## BaZnPF (P4/nmm), at 300 K
DFT (r2SCAN) results
cubic-to-harmonic force ratio in percent at classical thermal displacements: 22
four-phonon percentage of the total scattering rate of heat-carrying phonons: 7
wave-like tunneling share of κL in percent: 3

## Cs2HgO2 (I4/mmm), at 300 K
r²SCAN+rVV10 results
cubic-to-harmonic force ratio in percent at classical thermal displacements: 24
four-phonon percentage of the total scattering rate of heat-carrying phonons: 16
wave-like tunneling share of κL in percent: 9

## RaAc2PtO5 (P4/mbm), at 300 K
DFT (r2SCAN) results
cubic-to-harmonic force ratio in percent at classical thermal displacements: 15
four-phonon percentage of the total scattering rate of heat-carrying phonons: 11
wave-like tunneling share of κL in percent: 13

## Mn2TiTe6 (C2/m), at 300 K
r²SCAN+rVV10 results
cubic-to-harmonic force ratio in percent at classical thermal displacements: 23
four-phonon percentage of the total scattering rate of heat-carrying phonons: 13
wave-like tunneling share of κL in percent: 3

## Gd2O2Se (P-3m1), at 300 K
DFT (r2SCAN) results
cubic-to-harmonic force ratio in percent at classical thermal displacements: 15
four-phonon percentage of the total scattering rate of heat-carrying phonons: 5
wave-like tunneling share of κL in percent: 1

## double perovskite Sr2CaIrO6, at 600 K
DFT (r2SCAN) results
cubic-to-harmonic force ratio in percent at classical thermal displacements: 22
four-phonon percentage of the total scattering rate of heat-carrying phonons: 17
wave-like tunneling share of κL in percent: 27

## Na2GeS3 (P21/c), at 300 K
DFT (r2SCAN) results
cubic-to-harmonic force ratio in percent at classical thermal displacements: 20
four-phonon percentage of the total scattering rate of heat-carrying phonons: 12
wave-like tunneling share of κL in percent: 22

## Zr2Ni2AlBi (I-42d), at 600 K
DFT (r2SCAN) results
cubic-to-harmonic force ratio in percent at classical thermal displacements: 17
four-phonon percentage of the total scattering rate of heat-carrying phonons: 5
wave-like tunneling share of κL in percent: 4

## RuAl2 (Fddd), at 600 K
DFT (r2SCAN) results
cubic-to-harmonic force ratio in percent at classical thermal displacements: 16
four-phonon percentage of the total scattering rate of heat-carrying phonons: 7
wave-like tunneling share of κL in percent: 4

## bcc Cr, at 600 K
DFT (r2SCAN) results
cubic-to-harmonic force ratio in percent at classical thermal displacements: 12
four-phonon percentage of the total scattering rate of heat-carrying phonons: 22
wave-like tunneling share of κL in percent: 0.00

## FeZr2S4 (Cm), at 300 K
DFT (r2SCAN) results
cubic-to-harmonic force ratio in percent at classical thermal displacements: 18
four-phonon percentage of the total scattering rate of heat-carrying phonons: 4
wave-like tunneling share of κL in percent: 1

## BaSm2PtO5 (P4/mbm), at 300 K
DFT (r2SCAN) results
cubic-to-harmonic force ratio in percent at classical thermal displacements: 16
four-phonon percentage of the total scattering rate of heat-carrying phonons: 10
wave-like tunneling share of κL in percent: 14